DFT results

## scandium cobalt chloride (Sc7CoCl12) (R-3, rhombohedral), Ca_Sc defect (next to 5 Cl and 1 Co), substituted fraction x = 1/14
DFT (r2SCAN) results
substitution energy: -0.12 eV

## Cu2ZnSnS4 (I-4), Rh substituting for Sn, 1 in 4
MACE-MPA-0+D3(BJ) (machine-learned potential) results
substitution energy: 1.34 eV

## V6IrNi intermetallic (Pm-3, cubic), Au_Ir defect, substituted fraction x = 1/4
hybrid DFT (HSE06) results
substitution energy: 2.48 eV

## Mg2Ge (P31m), Pb substituting for Mg (4-fold site), 1 in 18
r2SCAN+rVV10 results
remark: doubtful: it includes the strain energy of another functional's geometry
substitution energy: 1.71 eV

## cadmium indium oxide (CdIn2O4) (I4_1/amd, tetragonal), Bi_Cd defect, substituted fraction x = 1/4
vdW-DF-cx results
remark: doubtful: it includes the strain energy of another functional's geometry
substitution energy: 1.03 eV

## alpha′-Ag3In, Sr_Ag defect, substituted fraction x = 1/24
DFT-PBEsol results
remark: doubtful
substitution energy: 0.29 eV

## MgCd3S3Se (P1), Bi substituting for Cd (next to 3 S and 1 Se), 1 in 12
r2SCAN+rVV10 results
substitution energy: 2.39 eV

## Sn3Ge2Si7 (Pm, monoclinic), Al_Ge defect (next to 2 Si and 2 Sn), substituted fraction x = 1/4
DFT (LDA) results
remark: doubtful: it includes the strain energy of another functional's geometry
substitution energy: 0.42 eV